[BEEF-vdW] Co2Ir2Ru [R-3m, #166], (0001) surface, d_slab = 10.5 Å (remark: doubtful: it includes the strain energy of another functional's geometry): surface energy = 1.85 J/m2
[DFT (r2SCAN)] Al6Au3Sr2 [P31m, #157], substitutional Ca impurity at the Sr site (Ca_Sr), site fraction 1/6: density of states within about 0.4 eV of the Fermi level = 0.381 states/eV per atom
[r2SCAN+SOC] PdRh [P-3m1, #164], (10-10) surface, d_slab = 9.4 Å: density of states within about 0.2 eV of the Fermi level = 1.676 states/eV per atom
[DFT (r2SCAN)] BRh3Sn [I4/mcm, #140], substitutional Sb impurity at the Sn site (Sb_Sn), site fraction 1/6: density of states within about 0.4 eV of the Fermi level = 0.441 states/eV per atom
[DFT (r2SCAN)] Zr3Ti4NiSi8 [Pm], neutral Zr vacancy (site 2 of 3), 32-atom cell, from the pure elements: formation energy = 3.48 eV
[PBEsol+DMFT] CoIr [P-6m2, #187], (11-20) surface, d_slab = 6.6 Å: largest lasting moment of a d shell in the paramagnet = 1.579 μB, largest instantaneous moment of a d shell = 1.905 μB, mass enhancement of the quasiparticles = 3.162
[N12] Ti4TaAl2C3 [R3m], Cl substituting for C (site 3 of 3), 1 in 12 (remark: doubtful: it includes the strain energy of another functional's geometry): substitution energy = 1.42 eV
[HISS] Cr5W4 [I4/mmm, #139], (110) surface, d_slab = 12.6 Å: computed band gap = 0.00 eV
[optB86b-vdW] O6TaTiV2 [R3, #146]: density of states within about 0.4 eV of the Fermi level = 0.614 states/eV per atom, spin polarisation near the Fermi level = 24.89 %, largest spin moment on one atom = 1.996 μB
[DFT (r2SCAN)] RbCl2F [Cm], (010) surface, 6.9 Å film: mean distance to the nearest neighbour = 2.219 Å, distance between the film's outermost nuclei = 5.162 Å, shortest distance between two atoms = 2.009 Å
[optPBE-vdW] Sr2Pd3P3 [Immm], Ca substituting for Sr (next to 6 P and 8 Pd), 12.5% Ca: density of states within about 0.4 eV of the Fermi level = 0.387 states/eV per atom
[vdW-DF-cx] BiLi3O4 [P2/c, #13], neutral Li vacancy (V_Li) (site 2 of 3), relative to the pure elements, supercell of 32 atoms (remark: doubtful: it includes the strain energy of another functional's geometry): formation energy = 5.05 eV